Q: What does HSE06 give for Cs3TeO4F (P-43m) (+3% biaxial strain in the (111) plane)?
A: The calculated smallest direct gap is 5.007 eV.

Task: estimate the PBEsol result for Mg4AlSn (P4/mmm, tetragonal).
Answer: bulk modulus 42 GPa

Task: estimate the PBEsol result for B5PAs2Sb2 (Imm2).
Answer: volume 15 Å³ per atom

Q: What does PET-MAD-S 1.6 (machine-learned potential) give for TiZn (P4/nmm, tetragonal) (fixed TiAg cell)?
A: The lowest optical phonon at the zone centre (negative if imaginary) is 99.25 cm⁻¹.

Task: estimate the optB88-vdW result for Ba2Br5 (Ibam).
Answer: density of states within about 0.4 eV of the Fermi level 0.227 states/eV per atom

Q: What does r2SCAN give for Rb2ScInI4Br2 (P-1)?
A: The mean distance from Br to its nearest neighbour is 2.626 Å.

Q: What does revPBE0 give for SnSi5 (I-4m2, tetragonal) (uniaxial [001] strain of +3%)?
A: The calculated band gap is 1.4 eV.

Q: What does r2SCAN give for Mg2PbO4 (Fd-3m)?
A: The volume is 12 Å³ per atom.

Q: What does N12 give for Cd2HgTe3 (Cmc21, orthorhombic)?
A: The calculated smallest direct gap is 0.195 eV.

Task: estimate the r2SCAN+D3(BJ)-ATM result for trigonal lithium hexafluorozirconate.
Answer: formation energy -3.7 eV per atom

Task: estimate the r2SCAN result for scheelite strontium tungstate (I41/a, tetragonal).
Answer: volume 15 Å³ per atom

Q: What does r2SCAN give for Sc4Ga3N7 (R3m, rhombohedral)?
A: The volume is 11 Å³ per atom.

Q: What does rVV10 give for W2Ta2S7Se (P3m1)?
A: The density of states within about 0.4 eV of the Fermi level is 0.354 states/eV per atom, the shear modulus (Hill average) is 30.77 GPa, the Young's modulus (Hill average) is 78.17 GPa, the elastic constant C11 is 195.5 GPa, the elastic constant C12 is 58.91 GPa and the elastic constant C13 is 10.60 GPa.

Task: estimate the MACE-MPA-0 (machine-learned potential) result for NaLuO2 (P63/mmc, hexagonal).
Answer: volume 14 Å³ per atom

Q: What does PBEsol give for LiCuGa2Se2S2 (C2, monoclinic) (remark: doubtful)?
A: The mean electronic relative permittivity is 7.562 and the long-wavelength refractive index (mean over directions) is 2.750.

Task: estimate the r2SCAN-L result for PtAu2Zn (P4mm, tetragonal).
Answer: density of states within about 0.2 eV of the Fermi level 0.291 states/eV per atom and mean Fermi velocity 10.04 10⁵ m/s